- bare TiN(100) versus amorphous Si3N4 with 4.3 NH2 and 4.3 NH per nm², initial uptake of SiH3(NSi2H6) with no inhibitor, precursor at 10 Pa: transition-state theory on rev-vdW-DF2//r2SCAN+rVV10 (no better than guessing on published processes) (remark: this method missed its lab check on sticking probabilities; first steps on ideal surfaces, not a film's selectivity; one patch of a glass that a learned potential made; the limits are for a further step that takes 1 s or no time; the slab has a lower form; this approach missed its lab check on selectivity; uptake on Si3N4 may be too low; uptake on TiN(100) may be too high) lower limit of log10 of the uptake rate on TiN(100) over that on Si₃N₄ at 250 °C 7.0, lower limit of log10 of the uptake rate on TiN(100) over that on Si₃N₄ at 350 °C 5.6, upper-bound log10 uptake-rate ratio TiN(100)/Si₃N₄ at 250 °C 9.0, upper-bound log10 uptake-rate ratio TiN(100)/Si₃N₄ at 350 °C 8.4